Computed values

Ca3NH3 (Pm-3m); r2SCAN; density: 2.01 g cm⁻³; energy above the lowest-energy combination of other phases: 65 meV per atom; E<sub>coh</sub>: 3.34 eV atom⁻¹
NiSi4 (P3m1); r2SCAN; density: 3.57 g cm⁻³; energy above the lowest-energy combination of other phases: 110 meV per atom; E<sub>coh</sub>: 4.77 eV atom⁻¹; total DOS at the Fermi energy: 0.32 per eV per atom
ErSc<sub>3</sub>O<sub>6</sub> (Cc, no. 9); PBEsol; density: 5.37 g cm⁻³
K2Th2P3F (P-6m2); r2SCAN; density: 4.97 g cm⁻³; energy above the lowest-energy combination of other phases: 82 meV per atom; E<sub>coh</sub>: 4.74 eV atom⁻¹